{"formula": "one Ag atom on a free-standing octahedral (1T) HfS2 monolayer missing one S atom from its upper face", "xc": "rev-vdW-DF2 on r2SCAN+rVV10 geometries", "remark": "not checked against measurements", "barrier to pass through the sheet from where it lands (from above) [eV]": 3.14, "barrier to pass through the sheet from where it lands (from below) [eV]": 1.19}
{"formula": "InGaZnO4 (amorphous, low density, 5.53 g/cm³)", "case": "O atom (of a hydroxyl; neighbours In at 2.10 Å (which has 5 O), In at 2.10 Å (6 O); H at 0.990 Å; 0.99 Å from the defect) at interstitial H (charge +1; as a hydroxyl; nearest metals Ga at 2.5 Å, In at 2.7 Å, In at 2.7 Å, In at 2.8 Å and Zn at 3.1 Å)", "xc": "LAK on r2SCAN geometries", "remark": "such values missed their lab check; a learned potential made the glass; the sign means little, as η is near 1", "quadrupole coupling C_Q of ¹⁷O [MHz]": 6.01, "field-gradient asymmetry η": 0.90}
{"formula": "polar orthorhombic (Pca21) HfO2 with Ti on 6.25% of the cation sites", "case": "(001) film at +2% biaxial strain, one quasi-random Hf30Ti2O64 cell, single domain, axis 1 the long one and 3 along the polarization as counted from fluorite", "xc": "r2SCAN+rVV10", "remark": "not checked against measurements", "elastic constant C11 [GPa]": 213, "elastic constant C22 [GPa]": 372, "elastic constant C33 [GPa]": 366, "elastic constant C23 [GPa]": 106, "elastic constant C13 [GPa]": 54, "elastic constant C12 [GPa]": 56}
{"formula": "encounter complex for gas-phase conversion of MoF6 and AlH(CH3)2 into MoHF5 and Al(CH3)2F by ligand exchange", "case": "2S+1 = 1", "xc": "ωB97X-D3(BJ)", "Al-F distance (bond that the reaction forms) [Å]": 2.21, "Al-F Mayer bond order (bond that the reaction forms)": 0.13}
{"formula": "chlorinated monoclinic HfO2(-111) surface with 2.3 terminal and 6.9 bridging Cl atoms per nm²", "case": "reaction Cl* + BuSH → SBu* + HCl (BuSH = butanethiol), surface cell area 1.31 nm²", "xc": "ωB97M-V//r2SCAN+rVV10", "remark": "not checked against measurements; includes the strain of a crowded layer", "reaction energy (from the separated reactants to the adsorbed products) [eV]": 0.17, "reaction energy (from the separated reactants to the separated products) [eV]": 0.48, "desorption energy of the gaseous product [eV]": 0.31}
{"formula": "rutile GeO2", "sg": "P42/mnm", "case": "interstitial Zn, with the pure elements as reservoirs", "xc": "HSE06 hybrid DFT", "remark": "a lower state may be missing; not checked against measurements", "formation energy with Fermi level in mid gap [eV]": 1.55, "most stable charge with Fermi level in mid gap [e]": 2, "formation energy with Fermi level at valence band top (charge +2) [eV]": -2.25}
{"formula": "V_O + H near the interface of a-Al2O3 on a-In3GaZn2O8", "case": "z = 5.2 Å into amorphous Al2O3, with z = 0 at interface 1", "xc": "HISS", "remark": "one site in one model; a nearby site is lower; a lower state of another sort isn't counted; a lower structure may be missing; the passivant doesn't stay bonded at the defect; includes a wider rearrangement of the stack; not checked against measurements", "binding energy (positive if bound) relative to a free H atom (Fermi level at the VBM of amorphous In3GaZn2O8) [eV]": 6.36, "binding energy (positive if bound) relative to a free H atom (Fermi level at mid-gap of amorphous In3GaZn2O8) [eV]": 4.77, "binding energy (positive if bound) relative to a free H atom (Fermi level at the CBM of amorphous In3GaZn2O8) [eV]": 3.18}
{"formula": "hydroxylated α-cristobalite SiO2(101) surface with a single-silanol density of 4.9 OH/nm²", "case": "etch step (*O)3Si(OH) + HCl(g) → (*O)3SiCl + H2O(g) (HCl replacing OH), 1.63 nm² supercell", "xc": "RPBE//r2SCAN+rVV10", "remark": "r2SCAN+rVV10 missed its lab check on barriers", "activation barrier (from the adsorbed state) [eV]": 1.28, "transition-state energy (relative to the separated reactants) [eV]": 1.14, "reverse barrier (from the adsorbed products) [eV]": 1.04, "overall barrier (largest rise from any state to a later one, desorption included) [eV]": 1.28}
{"formula": "tmm adsorbed on Ru(0001)", "case": "tmm: trimethylenemethane", "xc": "r2SCAN+rVV10//rev-vdW-DF2", "remark": "the same calculation in rev-vdW-DF2 missed its lab check", "formation energy (against CH4(g) and H2(g)) [eV]": 2.30}
{"formula": "amorphous InGaZnO_x (In/Ga/Zn molar ratio 3/1/2)", "case": "In atom (neighbours O at 2.09, 2.10, 2.13, 2.14 and 2.15 Å; nearest metal Ga at 3.30 Å; 5.22 Å from the defect) at an O vacancy (charge +1; the missing O was bonded to 1 In, 1 Ga and 2 Zn; nearest metals Zn at 2.1 Å, Zn at 2.1 Å, In at 2.5 Å, Ga at 2.9 Å and Ga at 3.2 Å)", "xc": "LAK on r2SCAN geometries", "remark": "a learned potential made the glass; it may ionize in a larger cell; this form is never the stable one in HSE06", "net s spin on the atom (in its PAW sphere) [electrons]": 0.006, "net p spin on the atom (in its PAW sphere) [electrons]": 0.001, "net d spin on the atom (in its PAW sphere) [electrons]": 0.001}
{"formula": "clean Si(001)-2×1, with one Ge atom just under the site", "case": "reaction SiH4(g) → SiH3* + H* (dissociative adsorption) at the two atoms of one dimer (bare Si and bare Si), 2.36 nm² cell", "xc": "HSE06-D3(BJ)//r2SCAN+rVV10", "remark": "r2SCAN+rVV10 missed its lab check on barriers", "activation barrier (from the adsorbed state) [eV]": 0.26, "transition-state energy (relative to the separated reactants) [eV]": -0.25, "reverse barrier [eV]": 2.09}
{"formula": "amorphous InGaZnO_x (In/Ga/Zn molar ratio 4/1/1)", "case": "In atom (bonded to 6 O; 3.75 Å from the defect) at an O vacancy (charge +2; the missing O was bonded to 3 In and 1 Ga; nearest metals In at 2.2 Å, In at 2.4 Å, Ga at 2.6 Å, In at 2.8 Å and In at 3.8 Å)", "xc": "HSE06 on r2SCAN geometries", "remark": "such values missed their lab check, which had only other elements; a learned potential made the glass", "quadrupole coupling C_Q of ¹¹⁵In [MHz]": 278}
{"formula": "bare TiO2-terminated tetragonal SrTiO3(001)", "case": "etch step *OH + *OH → *O + H2O(g) (H2O forming from OH and a neighbouring OH; once the site has reacted with 2 HF), 1.21 nm² supercell", "xc": "RPBE//r2SCAN+rVV10", "remark": "not checked against measurements; the initial surface may have a lower form", "activation barrier [eV]": 0.76, "reverse barrier (from the adsorbed products) [eV]": 0.14, "overall barrier (largest rise from any state to a later one, desorption included) [eV]": 0.76}
{"formula": "Σ59 (553)[1-10] symmetric tilt grain boundary in fcc Al", "xc": "LAK + Landauer transport", "remark": "the same calculation in r2SCAN missed its lab check", "specific resistance [fΩ m²]": 0.382, "mean electron reflection probability [%]": 34.1, "Landauer conductance per area [×10¹⁵ S/m²]": 0.8926}
{"formula": "the aqueous cleavage of the Si-N bond of Si(NH2)3-N(SiH3)2 (a cluster model of silicon nitride) by HF2⁻ with NH4⁺", "case": "3 further explicit waters, etchant at 1 mol/L, its parts already together, associative path", "xc": "ωB97M-V/C-PCM//B3LYP-D4", "remark": "this method missed its lab check", "Gibbs energy of the reactant complex relative to the separated reactants (25 °C) [kJ/mol]": 22.5, "Gibbs energy of the first transition state relative to the separated reactants (Si-F forms, 25 °C) [kJ/mol]": 47.0, "Gibbs energy of the first intermediate relative to the separated reactants (adduct, 25 °C) [kJ/mol]": -9.2, "Gibbs energy of the second transition state relative to the separated reactants (2 H transfers, 25 °C) [kJ/mol]": 24.7, "Gibbs energy of the second intermediate relative to the separated reactants (adduct, 25 °C) [kJ/mol]": -1.8, "Gibbs energy of the third transition state relative to the separated reactants (Si-F forms, 25 °C) [kJ/mol]": 4.3}
{"formula": "polar orthorhombic (Pca21) ZrO2 with Ti on 12.5% of the cation sites", "case": "(111) film at 0% biaxial strain, one quasi-random Zr28Ti4O64 cell, single domain, axis 1 the long one and 3 along the polarization as counted from fluorite", "xc": "r2SCAN+rVV10", "remark": "not checked against measurements", "piezoelectric constant e33 [C/m²]": -2.90, "piezoelectric constant e31 [C/m²]": -4.31, "piezoelectric constant e32 [C/m²]": -3.33, "piezoelectric constant e15 [C/m²]": -0.56, "piezoelectric constant e24 [C/m²]": 0.65}
{"formula": "amorphous Si3N4 with 4.3 NH2 and 4.3 NH per nm²", "case": "MoCl5 adsorbed on a full inhibitor layer of butylamine (bound by BuNH2 → C4H11N*; 1.7 per nm²), less one molecule per cell,, 1.16 nm² cell, gas at 10 Pa", "xc": "transition-state theory on optB88-vdW//r2SCAN+rVV10", "remark": "not checked against measurements; a better pose may have been missed; one patch of a glass that a learned potential made; the slab has a lower form; with estimated vibrations", "log10 of the equilibrium fractional coverage by the intact molecule, ignoring reactions (400 °C)": -0.6}
{"formula": "gaseous Zn(NHtBu)2", "case": "name: bis(tert-butylamido)zinc", "xc": "ωB97M-V//ωB97X-D3(BJ)", "remark": "not checked against measurements; the ion is at best metastable", "adiabatic electron affinity [eV]": -0.18, "anion vertical detachment energy [eV]": 0.85}
{"formula": "Si_3≡C• defect near the interface of SiO2 on the polar faces of 4H-SiC", "case": "0.8 Å into the 4H-SiC from interface 2, the C face, (000-1), of 4H-SiC against SiO2, total charge 0, reaction: C-H + H2O → C-OH + H2", "xc": "HISS", "remark": "one path at one site in one model; an end point may not be fully relaxed; not checked against measurements", "energy of the transition state relative to the neutral passivated site alone and H2O in the gas [eV]": 6.57, "energy of the final state relative to the neutral passivated site alone and H2O in the gas [eV]": 2.48}
{"formula": "entrance-channel complex of the gas-phase SiH2Cl2 + N2H4 → SiHCl2NHNH2 + H2 protolysis", "case": "2S+1 = 1", "xc": "ωB97X-D3(BJ)", "entropy at 298 K and 1 bar relative to the separated reactants [J/(mol K)]": -147.7, "total Hirshfeld charge on the first reactant's atoms [e]": -0.21}
{"formula": "one Pd atom on free-standing pristine monolayer 1H-MoS2, at 2% biaxial tension", "xc": "HSE06+rVV10 on r2SCAN+rVV10 geometries", "remark": "the same calculation in r2SCAN+rVV10 missed its lab check", "binding energy (at its deepest site, against the free atom, positive if bound) [eV]": 2.27, "energy relative to the free atom (at the transition state for passing through) [eV]": 1.55}
{"formula": "the gas-phase reaction BiH2(NMe2) → BiH + HNMe2", "xc": "ωB97M(2)//PBE0-D3(BJ)", "remark": "not checked against measurements; spin-orbit coupling is treated only roughly", "reaction enthalpy at 298 K [kJ/mol]": -16.8}
{"formula": "HI adsorbed on bare cubic TaN(100), distorted", "case": "coverage 0.65 per nm², intact", "xc": "RPBE", "remark": "the same calculation in r2SCAN+rVV10 missed its lab check; the program warned about an electronic state; the thin slab distorts; the surface is metastable, as it has a lower form; at best metastable, as a reacted form is lower in r2SCAN+rVV10", "adsorption energy (negative if bound) [eV]": -0.05}
{"formula": "the reaction Ti(N(CH3)2)2Cl2(g) + 11/3 Al(C2H5)3(g) → Al3Ti(s) + 2/3 AlCl3(g) + 2 CH3NCH2(g) + 11 C2H4(g) + 13/2 H2(g)", "xc": "r2SCAN+rVV10//rev-vdW-DF2", "remark": "this method missed its lab check, putting depositions too far uphill", "electronic reaction energy [eV]": 13.70, "reaction free energy with each gas at 1 bar (200 °C) [eV]": 2.33, "reaction free energy with each gas at 1 bar (300 °C) [eV]": 0.36, "reaction free energy with each gas at 1 bar (400 °C) [eV]": -1.60}
{"formula": "NiAl", "sg": "Pm-3m", "case": "Hf on Al's site", "xc": "RPBE on r2SCAN geometries", "remark": "not checked against measurements", "solution energy (against bulk Hf and bulk Al) [eV]": 0.77}
{"formula": "cyclo[CH(SiCl)CHCHCHCH] adsorbed on Mo/Si-terminated tetragonal MoSi2(110)", "xc": "rev-vdW-DF2", "remark": "this method missed its lab check", "formation energy (against HCl(g), SiH4(g), CH4(g) and H2(g)) [eV]": 2.99}
{"formula": "a free-standing (111) film of 5 cation layers cut from polar orthorhombic (Pca21) Hf0.5Zr0.5O2", "case": "polar axis c, Hf and Zr in alternate planes, with 6 H2O taken up on each face per 45 Å² cell", "xc": "r2SCAN+rVV10", "remark": "not checked against measurements; some molecules are loosely bound and turn easily; sensitive to the arrangement of H", "vacuum level at the polarization's positive face minus that at its negative face [eV]": -2.76, "change in ionisation energy from the bare film (from the bulk band edge, mean of both faces) [eV]": -0.89}
{"formula": "rutile titanium dioxide", "sg": "P42/mnm", "case": "Ge substituting for Ti (Ge_Ti)", "xc": "DD-RSH-CAM", "highest stable charge [e]": 2, "lowest stable charge [e]": 0.00}
{"formula": "aqueous [Ga(C6H5O7)(H2O)3]", "case": "octahedral, singlet, ligand bound by 1 alcohol O and 2 carboxyl O, protonated at carboxyl O; ligand, in any protonation state: citrate", "xc": "B3LYP-D4/C-PCM with no outer waters", "O-H bond length of the most positive H [Å]": 0.973, "zero-point energy [kJ/mol]": 510.9, "coordination number of Ga": 6}
{"formula": "3-atom Pt cluster on TiN(111) terminated by a complete NH layer at the positions of the next N layer", "case": "most stable flat-lying geometry", "xc": "r2SCAN+rVV10", "remark": "an idealized termination", "shortest Pt-Pt distance within the cluster [Å]": 2.38, "shortest distance to a surface H atom [Å]": 1.90, "net Bader charge on the cluster [e]": -0.81, "net Hirshfeld spin moment on the cluster [μB]": 2.0, "adhesion energy against the free cluster frozen in this shape (positive if bound) [eV]": 3.05}
{"formula": "addition OsO4(g) + Si2H6(g) → OsO2(SiH3O)2(g)", "xc": "r2SCAN-D4//ωB97X-D3(BJ)", "remark": "not checked against measurements", "reaction enthalpy at 298 K [kJ/mol]": -207.4}
{"formula": "aqueous reaction H2O + [B(OH)3(OSiH3)]⁻ → [B(OH)4]⁻ + SiH3(OH)", "case": "solutes in molecular (undissociated) form, 1 M in pure water, implicit solvation only", "xc": "DLPNO-CCSD(T)/CBS//B3LYP-D4 plus ωB97M-V/SMD solvation", "remark": "checked against only a few measurements", "Gibbs energy of reaction at 25 °C [kJ/mol]": 7.4}